Calculated properties

Within r2SCAN, the Sc2FeCu(111) surface [Fm-3m] is found to have a WF of 3.33 eV. Within r2SCAN, MnCoSi4 [Cmce] is found to have a ρ of 5.04 g/cc, a decomposition energy ΔE_d (compound minus competing phases) of 19 meV per atom and an E_coh per atom of 4.74 eV/atom.